Hf3Ti3Ge2Si in P-62m, (10-10) surface, 12.1 Å film / optB88-vdW / average DOS within approximately ±0.2 eV of the Fermi level 0.914 states/eV per atom
(100)-oriented W2Al5 surface in P4/mbm, No. 127, slab thickness = 4.6 Å / vdW-DF-cx / average DOS within approximately ±0.2 eV of the Fermi level 0.677 states/eV per atom
Ti2NbPt3 in Imma, (001) surface, 17.7 Å film / r2SCAN / average DOS within approximately ±0.2 eV of the Fermi level 0.769 states/eV per atom / spin polarization near EF 11.01 % / maximum local spin moment 0.960 Bohr magnetons
TiTaWAl in P4mm, (110) surface, 4.6 Å film / optB88-vdW / average DOS within approximately ±0.2 eV of the Fermi level 1.224 states/eV per atom
(11-20)-oriented HfZrCSb surface in P-3m1, No. 164, slab thickness = 8.5 Å / r2SCAN / average DOS within approximately ±0.2 eV of the Fermi level 0.380 states/eV per atom
(100)-oriented Hf2NiSi2 surface in P4/mbm, No. 127, slab thickness = 12.3 Å / vdW-DF-cx / average DOS within approximately ±0.2 eV of the Fermi level 0.450 states/eV per atom
(10-10)-oriented Ca6Pd2Ge surface in P-62m, No. 189, slab thickness = 13.4 Å / r2SCAN / average DOS within approximately ±0.2 eV of the Fermi level 0.733 states/eV per atom
IrPt2Sn4 in R-3m, (11-20) surface, 10.6 Å film / r2SCAN / average DOS within approximately ±0.2 eV of the Fermi level 0.448 states/eV per atom
(101)-oriented Ag9Cu surface in P4/m, No. 83, slab thickness = 10.1 Å / HSE12 (remark: doubtful: the k-mesh, or the interpolation on it, may be too coarse) / average DOS within approximately ±0.2 eV of the Fermi level 0.211 states/eV per atom
Mg3Ir2RhIn3 in P-62m, (10-10) surface, 6.6 Å film / LDA / average DOS within approximately ±0.2 eV of the Fermi level 0.442 states/eV per atom
(100)-oriented LaTiAlGe2 surface in I-4m2, No. 119, slab thickness = 10.2 Å / r2SCAN / average DOS within approximately ±0.2 eV of the Fermi level 0.742 states/eV per atom
LaYPt2 in Amm2, (010) surface, 7.6 Å film / r2SCAN / average DOS within approximately ±0.2 eV of the Fermi level 0.701 states/eV per atom